surface reaction N2H4(ads) → 2 NH2(ads) on Ru(0001) with 1.9 preadsorbed Cp ligands per nm², in-plane cell area 1.59 nm²; rev-vdW-DF2 (remark: this method missed its lab check on clean surfaces' barriers; the clean surface's cell may differ in width); transition-state destabilization relative to the clean surface, both energies referenced to the gas (positive = less stable): 0.47 eV
reaction N2H4* → 2 NH2* on Ir(111) precovered with 1.2 (MeCp) per nm², in-plane cell area 1.61 nm²; rev-vdW-DF2 (remark: this method missed its lab check on clean surfaces' barriers; the clean surface's cell may differ in width); transition-state destabilization relative to the clean surface, both energies referenced to the gas (positive = less stable): 0.36 eV
the reaction H2* + F* → HF* + H* on Mo(110) precovered with 8.0 O per nm², 1.12 nm² cell; RPBE//rev-vdW-DF2 (remark: it binds differently on the clean surface; the clean surface's value is doubtful); transition-state destabilization relative to the clean surface, both energies referenced to the gas (positive = less stable): 0.88 eV
reaction RhCp(CO)2* → Rh(cyclo[CCHCHCHCH])(CO)2* + H* on Rh(111) precovered with 1.3 (Cp) per nm², in-plane cell area 1.57 nm²; rev-vdW-DF2 (remark: this method missed its lab check on clean surfaces' barriers; the barrier may be too high, as the path starts above the reactants' lowest state; the clean surface's value is doubtful); transition-state destabilization relative to the clean surface, both energies referenced to the gas (positive = less stable): 0.04 eV
reaction MoF6* + H* → MoF5* + HF* on Si-terminated tetragonal MoSi2(112) precovered with 7.3 H per nm², in-plane cell area 1.24 nm²; RPBE//rev-vdW-DF2 (remark: a lower path, on which other bonds change too, may exist; the clean surface's value is doubtful; it binds differently on the clean surface); transition-state destabilization relative to the clean surface, both energies referenced to the gas (positive = less stable): 1.08 eV
the reaction HF* → F* + H* on Al-terminated θ-CuAl2(001) precovered with 10.9 F per nm², 1.46 nm² cell; RPBE//rev-vdW-DF2 (remark: the layer has a lower arrangement that the search missed; the barrier may be too high, as the path starts above the reactants' lowest state; the surface itself rearranges; counts from the reactant's rearranged layer; the top may be too high, as its layer is in a higher form than the reactant's; the search may have missed a lower arrangement of the layer; may include a further rebuilding of the surface; the saddle is mainly another motion than the bond's breaking; the clean surface's value is doubtful); transition-state destabilization relative to the clean surface, both energies referenced to the gas (positive = less stable): 0.33 eV
Si3H8(a) → SiH3SiH2SiH2(a) + H(a) on Si-terminated C54-TiSi2(111) with 8.8 atoms/nm² of predeposited Si, in-plane cell area 1.36 nm²; r²SCAN+rVV10//rev-vdW-DF2 (remark: the same calculation in rev-vdW-DF2 missed its lab check on clean surfaces' barriers; it binds differently on the clean surface); transition-state destabilization relative to the clean surface, both energies referenced to the gas (positive = less stable): 1.01 eV
the reaction SiH3N(CH3)2* → SiH2N(CH3)2* + H* on Ni/Si-terminated NiSi(111) precovered with 2.6 Si per nm², 1.16 nm² cell; rev-vdW-DF2 (remark: this method missed its lab check on clean surfaces' barriers; the saddle is mainly another motion than the bond's breaking; the clean surface's value is doubtful; it binds differently on the clean surface); transition-state destabilization relative to the clean surface, both energies referenced to the gas (positive = less stable): 0.63 eV
the reaction AlH3(N(CH3)3)* → AlH3* + N(CH3)3* on Al/Ni-terminated NiAl(110) precovered with 6.4 Cl per nm², 0.94 nm² cell; r²SCAN+rVV10//rev-vdW-DF2 (remark: the same calculation in rev-vdW-DF2 missed its lab check on clean surfaces' barriers; the search may have missed a lower arrangement of the layer; only an estimate, as no saddle converged; the clean surface's value is doubtful); transition-state destabilization relative to the clean surface, both energies referenced to the gas (positive = less stable): 0.03 eV
reaction Al(CH3)3* → Al(CH3)2* + CH3* on Al-terminated RuAl(100) precovered with 6.5 CH3 per nm², in-plane cell area 1.07 nm²; optB88-vdW//rev-vdW-DF2 (remark: the same calculation in rev-vdW-DF2 missed its lab check on clean surfaces' barriers; the layer rearranges into a higher form than its reference, and a lower one may exist; only an estimate, as no saddle converged; it binds differently on the clean surface); transition-state destabilization relative to the clean surface, both energies referenced to the gas (positive = less stable): 1.29 eV
elementary step HCO* → CH* + O* on CoSi(100) (Co/Si termination, Si precoverage 13.7 nm⁻²), in-plane cell area 1.17 nm²; rev-vdW-DF2 (remark: this method missed its lab check on clean surfaces' barriers; the barrier may be far too high, as the path may not begin at the reactant's lowest pose; the clean surface's value is doubtful); transition-state destabilization relative to the clean surface, both energies referenced to the gas (positive = less stable): -0.01 eV